Calculated properties

At the HSE06 on r2SCAN geometries level, an O atom (bonded to 1 In, 2 Ga and 1 Zn; 2.96 Å from the defect) at interstitial H (charge -1; as H on metal; nearest metals Zn at 1.7 Å, In at 1.9 Å, Zn at 2.6 Å, Ga at 2.8 Å and Ga at 3.0 Å) in amorphous InGaZnO4 (cooled at 270 K/ps) (remark: such values missed their lab check; a learned potential made the glass; usually not the lowest form at this charge) shows a quadrupole coupling C_Q of ¹⁷O of 2.63 MHz.